First-principles data

HISS+SOC gives a slab cut parallel to the (10$\bar{1}$0) plane of Nb$_{2}$RuAl$_{3}$ (about 13 Å thick (on the ordered crystal's own axes), with Si for the outermost Al) a theoretical band gap of 0.00 eV.
PBEsol+DMFT predicts that a neutral vacant tin site (Va$_{Sn}$) in CrSnO$_{2}$ (R$\bar{3}$m) (28-atom cell) has a largest lasting moment of a d shell in the paramagnet of 2.945 μB and a largest instantaneous moment of a d shell of 3.084 μB.
HSE06 predicts that YBiO$_{3}$ (R$\bar{3}$) has a formation energy of -2.42 eV/atom.
r²SCAN gives a neutral silicon antisite on the rhodium site (Si$_{Rh}$) in Zr$_{2}$Rh$_{3}$Si (R$\bar{3}$m) (24-atom cell) a largest shift of a host atom of 0.141 Å.
r2SCAN+D4 predicts that a neutral vacant gallium site (Va$_{Ga}$) in famatinite-type In$_{0.75}$Ga$_{0.25}$As (32-atom cell, from the pure elements) (remark: doubtful: it includes the strain energy of another functional's geometry) has a formation energy of 3.79 eV.
r2SCAN+SOC gives Ga substituting for Al (site 4 of 5) in La2AgAl7 (P4mm) (1 in 28) (remark: doubtful: it includes the strain energy of another functional's geometry) a substitution energy of -0.16 eV.
MACE-MPA-0 (machine-learned potential) gives an arsenic-on-cobalt substitution (As$_{Co}$) in A15 V$_{3}$Co (1 in 8) a substitution energy of -0.75 eV.
r²SCAN gives a manganese-on-iron substitution (Mn$_{Fe}$) in filled skutterudite EuFe$_{4}$P$_{12}$ (1 in 8) (remark: doubtful: it includes the strain energy of another functional's geometry) a substitution energy of 0.10 eV.
vdW-DF-C09 predicts that Ca$_{2}$LaFe$_{3}$O$_{9}$ (P$\bar{3}$m1) (remark: doubtful: it includes the strain energy of another functional's geometry) has a formation energy of -2.46 eV/atom.
RS-DDH gives an aluminum-on-nickel substitution (Al$_{Ni}$) (site 1 of 2) in α-NiMoO$_{4}$ (1 in 4) a theoretical widest gap near the Fermi level of 2.753 eV, a theoretical gap between filled and empty levels of 0.000 eV, a net spin moment of the cell of 5 μB and a largest spin moment on one atom of 1.697 μB. In the lab, undoped NiMoO4 (C2/m) shows a band gap of 2.0 eV.
HISS predicts that the (101) VWSn surface (I4/mmm) (9.4 Å film) has a theoretical band gap of 0.00 eV.
MS2 predicts that a two-dimensional crystal of orthorhombic GeS (1 layer) (remark: doubtful: it includes the strain energy of another functional's geometry) has a formation energy of -0.22 eV/atom.
r²SCAN gives Ag2Cd4Tl2S7Cl (P1) (middle pair) a theoretical widest gap near the Fermi level of 0.743 eV and a theoretical gap between filled and empty levels of 0.743 eV.
BEEF-vdW predicts that the (100) LaRh$_{4}$In$_{6}$ surface (I$\bar{4}$2m) (10.3 Å film) has a work function of 4.24 eV.
LDA gives the neutral fluorine interstitial (F$_{i}$) in Mg$_{2}$VI$_{6}$ (P$\bar{3}$1m) (27-atom cell) a net spin moment of the cell of 8 μB and a largest spin moment on one atom of 2.873 μB.
r2SCAN+D3(BJ)-ATM gives Zn substituting for N in CuBC4N4 (P-43m) (1 in 16) a net spin moment of the cell of 1 μB and a largest spin moment on one atom of 0.748 μB.